compound & symmetry & case & theory & peak p-type ZT at 300 K with the calculated lattice thermal conductivity \\
\hline
BiInTe & Pnma & - & derived from AMSET without the carriers' screening of phonons (r2SCAN's bands fitted to HSE06's, with spin-orbit coupling), and from the phonons' Boltzmann equation (r2SCAN+rVV10) & 0.1119 \\
KInTe2 & I4/mcm, no. 140 & - & derived from AMSET without the carriers' screening of phonons (r2SCAN's bands fitted to HSE06's, with spin-orbit coupling), and from the phonons' Boltzmann equation (r2SCAN+rVV10) & 0.1208 \\
chalcopyrite magnesium germanium diarsenide & - & - & derived from AMSET without the carriers' screening of phonons (r2SCAN's bands fitted to HSE06's, with spin-orbit coupling), and from the phonons' Boltzmann equation (r2SCAN+rVV10) & 0.0188 \\
Cu2ZnSiSe2S2 & P1, no. 1 & temperature: 300, bands: hse06, carriers: holes, doping: 19 & derived from AMSET without the carriers' screening of phonons (r2SCAN's bands fitted to HSE06's, with spin-orbit coupling), and from the phonons' Boltzmann equation (r2SCAN) & 0.0482 \\
Ta2Ni3Se8 & Pbam & - & derived from AMSET without the carriers' screening of phonons (r2SCAN's bands fitted to HSE06's, with spin-orbit coupling), and from the phonons' Boltzmann equation (r2SCAN) & 0.081 \\
CuTaO3 & C2/m, no. 12 & - & derived from AMSET without the carriers' screening of phonons (r2SCAN's bands fitted to HSE06's, with spin-orbit coupling), and from the phonons' Boltzmann equation (r2SCAN+U) & 0.0127 \\
Cu2CdO4 & I41/a & - & derived from AMSET without the carriers' screening of phonons (r2SCAN's bands fitted to HSE06's, with spin-orbit coupling), and from the phonons' Boltzmann equation (r2SCAN+U) & 0.0193 \\
karrooite (magnesium dititanate) & Cmcm, no. 63 & - & derived from AMSET without the carriers' screening of phonons (r2SCAN's bands fitted to HSE06's, with spin-orbit coupling), and from the phonons' Boltzmann equation (r2SCAN+U) & 0.0329 \\
Ag2MgGeSe4 & I-4, no. 82 & - & derived from AMSET without the carriers' screening of phonons (r2SCAN's bands fitted to HSE06's, with spin-orbit coupling), and from the phonons' Boltzmann equation (r2SCAN+rVV10) & 0.233 \\